MoS2, sheet by rev-vdW-DF2 -> electron affinity 4.34 eV
InGaSSe, 2D slab, two monolayers in the same orientation, selenium above sulfur by PBE+D3(BJ) (remark: doubtful) -> electron affinity 4.93 eV
indium monosulfide (InS), 2D slab, two monolayers stacked with a 180° twist, sulfur over hollow sites by PBE+D3(BJ) -> electron affinity 4.71 eV
BiSbSe3, 2D slab by DFT-LDA -> electron affinity 5.29 eV
zirconium disulfide (ZrS2), 2D slab, two monolayers in the same orientation, sulfur above zirconium by DFT-LDA -> electron affinity 5.76 eV
lead selenide (PbSe), 2D slab, 2L, θ = 0°, Pb-over-hollow registry by rev-vdW-DF2 (remark: doubtful) -> electron affinity 6.00 eV
GeSb2Se4, 2D slab by DFT-LDA (remark: doubtful) -> electron affinity 5.83 eV
WS2, sheet, two layers, turned 180°, S over S by LAK -> electron affinity 3.84 eV
HfSTe, 2D slab by r2SCAN meta-GGA -> electron affinity 5.19 eV
Hf2N2IBr, 2D slab, bilayer, one layer rotated by 180°, I directly above Hf by DFT-LDA (remark: doubtful) -> electron affinity 5.01 eV
tungsten diselenide (WSe2), 2D slab, bilayer, parallel stacking, Se over Se by PBE+D3(BJ) -> electron affinity 3.60 eV
MoSeTe, 2D slab by DFT-LDA (remark: doubtful) -> electron affinity 3.63 eV
PbSb2Te4, 2D slab, bilayer, parallel stacking, Te over Te by rev-vdW-DF2 -> electron affinity 4.52 eV
ordered In0.5Ga0.5O, 2D slab, two monolayers stacked with a 180° twist, oxygen over hollow sites by r²SCAN+D3(BJ) (remark: doubtful: the smearing may have much effect on the result) -> electron affinity 7.43 eV
ordered In0.5Ga0.5Se, 2D slab, two monolayers stacked with a 180° twist, selenium over hollow sites by PBE+D3(BJ) (remark: doubtful) -> electron affinity 4.68 eV
molybdenum ditelluride (MoTe2), 2D slab by rev-vdW-DF2 -> electron affinity 3.97 eV